Crystal & Case & Theory & Remark & Activation energy of the reverse reaction, measured from the adsorbed products [eV] \\
\hline
OH-covered SiO$_{2}$ (101) surface (α-cristobalite model) with 4.9 (Si-O)3Si-OH groups per nm² & etch step (*NH)2(*O)SiF + HF(g) + HF(g) → (*NH)(*O)SiF2···*NH2 + HF(g) (HF adding across the Si-N back bond, with a second HF as the proton's relay; NH in place of two of the site's O neighbours), 1.63 nm^2 surface supercell & RPBE//r2SCAN+rVV10 & r2SCAN+rVV10 missed its lab check on barriers; a higher saddle may lie on the way; the saddle covers only a later part of the step; the saddle covers only part of the step & 0.28 \\
Si$_{0.5}$Ge$_{0.5}$(100)-(2×1) with one Cl per dimer atom & etch step (*Si)GeCl3 + HCl(g) → *SiH + GeCl4(g) (HCl breaking the last Ge-Si back bond; once the site has reacted with 2 Cl2), starting geometry around one Ge atom: Ge-Cl bonds of 2.17, 2.17 and 2.17 Å, Ge-Si bond of 2.52 Å, in a cell of 1.22 nm² & rev-vdW-DF2//r2SCAN+rVV10 & r2SCAN+rVV10 missed its lab check on barriers; a barrierless path may exist; a higher saddle may lie on the way; includes the strain of a crowded layer; one random arrangement of the alloy; the saddle covers only a later part of the step; the saddle covers only part of the step & 2.30 \\